Simulation summary

When the ligand transfer F* + AlCl(CH3)2 → CH3* + AlFCl(CH3), which hands CH3 to a top Al atom (originally bonded to 2 O and 2 F) on fluorinated α-Al2O3(0001), with 10.2 F per nm² (1.37 nm² cell) is calculated with transition-state theory on r2SCAN+rVV10 (remark: this method missed its lab check on barriers; a higher saddle may lie on the way; the products lie above the transition state; the starting site has a lower form), the log10 k (k in s⁻¹) at 150 °C, starting from the adsorbed state is 3.7, the log10 k (k in s⁻¹) at 250 °C, starting from the adsorbed state is 5.4 and the log10 k (k in s⁻¹) at 350 °C, starting from the adsorbed state is 6.5.
We ran transition-state theory on ωB97M-V//r2SCAN+rVV10 with a CCSD(T) cluster correction on the reaction O-Sn(NMe2)3* + H2O + H2O → O-Sn(NMe2)2(OH)* + HNMe2 + H2O (co-reactant's ligand exchange; following O-H* + Sn(NMe2)4 → O-Sn(NMe2)3* + HNMe2; the grafted Sn is bonded to one O of the surface) on α-cristobalite SiO₂(101) with 4.9 Q3 silanols (single Si-OH) per nm² (1.63 nm² cell) (remark: r2SCAN+rVV10 missed its lab check on barriers; the products lie above the transition state) and found that its log10 k (s⁻¹) for barrier crossing from the adsorbed state, 100 °C is 8.5, its log10 k (s⁻¹) for barrier crossing from the adsorbed state, 200 °C is 9.2, its log10 k (s⁻¹) for barrier crossing from the adsorbed state, 300 °C is 9.6 and its log10 k (s⁻¹) for barrier crossing from the adsorbed state, 400 °C is 9.9.